Calculated properties

Formula	Case	Theory	Remark	Estimated residual outward kinetic energy of AlBr after escape, for a recoil energy of 2.917 eV [eV]	Estimated residual outward kinetic energy of AlBr after escape, for a recoil energy of 3.263 eV [eV]	Estimated residual outward kinetic energy of AlBr after escape, for a recoil energy of 4.011 eV [eV]
(110) surface of aluminum, initially bare, with 4.4 bromine atoms added per square nanometer	recoil ejection of AlBr from the surface, kick along the outward normal to the group AlBr as a whole with ligands that it shared with its neighbours, which has 7 Al-Al and 1 Br-Al bonds to the surface and whose Al lies 2.40 Å below the highest atom, 0.90 nm² cell at 0 K	r²SCAN molecular dynamics	not checked against measurements	0.08	0.36	1.00